Simulation summary

formula, symmetry, case, theory, remark, result
TaPO2N2, I41md, compare: mixture, PBEsol, -, volume in PBEsol 10.19 Å³ per atom; formation energy in PBEsol -1.642 eV per atom
Tb2WB6 (terbium tungsten boride), P6/mmm, -, PBE, 4f levels left out, calculated band gap 0.00 eV
TlV5S8, Cm, -, r2SCAN, -, energy of formation -1.17 eV/atom
BaNdCuS3 (barium neodymium copper sulfide), Cmcm, -, PBE, -, volume 24.7 Å³/atom
Ho3Al2, P42/mnm, -, PBE, -, bulk modulus 61 GPa
TlCu4S3 (thallium copper sulfide), P4/mmm, -, HSEsol, -, calculated band gap 0.00 eV
Mn2FeH5 (manganese iron hydride), I4mm, -, r2SCAN, -, density 4.75 g/cm³; cohesive energy 2.87 eV/atom
BeCaPH, P3m1, -, r2SCAN+rVV10, -, net moment 0.00 μB/atom
KPdF3 (potassium palladium fluoride), Fd-3m, -, r2SCAN, -, net moment 0.00 μB/atom
RbFeF4 (rubidium iron fluoride), P4/mbm, -, r2SCAN, -, magnetisation μ0M in r2SCAN 0.00 T
As2P2Te, P212121, no spin, r2SCAN, -, volume 28.7 Å³/atom
Nb3Pd4Sb4, P-43m, -, PBE, -, energy of formation -0.16 eV/atom